Calculated properties

We ran PET-OMat-S+D3(BJ) (machine-learned potential) on trigonal Ga₅Al₃TeSe₇ (P3m1) ((0001) plane strained biaxially by -2.25%, remaining dimensions unchanged) and found that its total energy per atom referenced to zero strain is 9.311 meV atom⁻¹ and its average in-plane normal stress (+ tensile, − compressive) is -2.767 GPa.
When tetragonal TiMo₂Al₂ (P4/mbm) (-3.6% equibiaxial strain in (110)) is calculated with PBEsol, the atomic volume is 14.5 A^3/atom.
When rhombohedral Sr₂NaO₂I (R3̄m) is calculated with SevenNet-l3i5 (machine-learned potential), the formation energy from the elements is -2.06 eV atom⁻¹.
We ran HSE06 on trigonal Mg₂SiO₄ (P3̄m1) (-1.6% equibiaxial strain in (0001)) and found that its average electron effective mass is 0.42 mₑ.
When BaZnInGa2 (Imm2) is calculated with PET-OMAD-S (machine-learned potential), the formation energy from the elements is -0.39 eV atom⁻¹.
We ran r2SCAN on tetragonal Ta₄N₅ (I4/m) (under uniaxial strain of -3% in the [100] direction) and found that its DOS within ~0.2 eV of E_F is 0.156 states/eV per atom, its total energy per atom referenced to zero strain is 17.41 meV atom⁻¹ and its uniaxial normal stress (compression negative) is -16.88 GPa.
When rhombohedral Co₄Al₃Si (R3) (+3.6% shear deformation between [11̄00] and [0001]) is calculated with r2SCAN+rVV10, the DOS within ~0.2 eV of E_F is 0.746 states/eV per atom, the total energy per atom referenced to zero strain is 5.009 meV atom⁻¹ and the shear stress τ is 3.868 GPa.
When orthorhombic Ir₂Rh₄Al₃Ga₃ (Pmmm) (under uniaxial strain of +2.4% in the [100] direction) is calculated with CHGNet 0.3.0 (machine-learned potential), the total energy per atom referenced to zero strain is 1.125 meV atom⁻¹ and the uniaxial normal stress (compression negative) is 0.900 GPa.